Simulation summary

PET-OMat-S (machine-learned potential) gives the (101) surface of LaRu2P2 in I4/mmm (3.8 Å film) a γ_surf of 1.49 J/m^2.

DFT (PBEsol) predicts that YNi2B2C in I4/mmm has a heat of formation of -0.56 eV atom⁻¹.

DFT (PBEsol) predicts that Ag3AsO4 (trisilver arsenate) in P-43n (remark: doubtful) has a density of states within about 0.4 eV of the Fermi energy of 0.099 states/eV per atom.

DFT (LDA) gives the (101) facet of Hf2Si (dihafnium silicide) in I4/mcm (10.0 Å film) a γ_surf of 2.48 J/m^2.

optB88-vdW predicts that Cl incorporated on the Se sublattice in NaLaOSe in R3m (1 in 13) (remark: doubtful: it includes the strain energy of another functional's geometry) has a substitutional energy of 0.09 eV.

BLYP predicts that the (001) surface of Li2Pt3B in P4332 (6.8 Å film) has an E_vac − EF of 4.05 eV.

DFT (PBEsol) predicts that SnGe4SeTe4(11-20) surface in R3m (8.4 Å film) has an ionization potential (IP) of 4.63 eV.

DFT (PBEsol) predicts that Zn substituting for Pt in SrPdPtAs2 in Cmme (1 in 6) has a density of states within about 0.4 eV of the Fermi energy of 0.433 states/eV per atom.

DFT (PBE) predicts that SiO2 (silicon(IV) oxide) in I-4 has a unit cell dimension a of 8.828 angstrom, a lattice constant c of 5.069 angstrom, a volumetric mass density of 2.021 g/cc, a nearest-neighbor distance averaged over all atoms of 1.625 angstrom and a minimum nearest-neighbour distance of 1.623 angstrom. When SiO2 (α-tridymite) is measured, the density is 2.26 g/cm³.

DFT (PBEsol) predicts that SnSi2Ge3(11-20) surface in P3m1 (6.1 Å film, hydrogen-capped) has an ionization potential (IP) of 4.42 eV.

PET-OMat-S (machine-learned potential) gives LiNbO3-type GaFeO3 (remark: not the ground state) an average volume per atom of 10.4 Å³ per atom.

WC gives rhombohedral elemental bismuth(0001) surface (3.9 Å film) an ionization potential (IP) of 4.32 eV.